Simulation summary

HfAu₂Cl₂Br₄ (space group C2/m)
functional: hybrid DFT (HSE06)
theoretical smallest direct gap: 2.780 eV

NbPdGe (space group P-6m2)
functional: SCAN+rVV10
theoretical band gap: 0.00 eV

In₃ZnBa (space group I-4m2)
functional: DFT (r2SCAN)
formation energy: -0.43 eV per atom

H₆O₂ICl (space group R3m), biaxially strained by -3% in the (0001) plane
functional: PET-MAD-S 1.6+D3(BJ) (machine-learned potential)
volume: 13.6 Å³ per atom

HfSb₂ (hafnium diantimonide) (space group P4/nmm), +6.75% shear deformation between [110] and [001]
functional: hybrid DFT (HSE06)
density of states within about 0.2 eV of the Fermi level: 0.272 states/eV per atom
energy relative to the unstrained cell: 7.639 meV/atom
shear stress: 2.000 GPa

In2VAsO8 (space group Amm2)
functional: DD-RSH-CAM
theoretical band gap: 5.61 eV

AlAuCa (space group P-62m)
functional: OFR2
formation energy: -0.66 eV per atom

CuTaGe (space group P6₃/mmc), in the unit cell of ZrCuGe
functional: DFT (LDA)
density of states within about 0.2 eV of the Fermi level: 0.488 states/eV per atom

NbHfC (space group R3m)
functional: PET-OMAD-S (machine-learned potential)
remark: without LO-TO splitting
highest zone-center phonon: 608 cm⁻¹

Al₂Ca₃As₄ (space group C2/c)
functional: DFT (PBEsol)
formation energy: -0.96 eV per atom

BeBa₂N₂ (space group I4/mmm)
functional: DFT (r2SCAN)
remark: without LO-TO splitting
highest zone-center phonon: 1193 cm⁻¹

HgCd₃SSe₂Te (space group Cm)
functional: DFT (r2SCAN)
formation energy: -0.59 eV per atom